DFT results

Q: What does SevenNet-0 (machine-learned potential) give for Ti2W2Co5Ni (space group P4/mmm)?
A: The lowest optical phonon at the zone centre (negative if imaginary) is 55.39 cm⁻¹.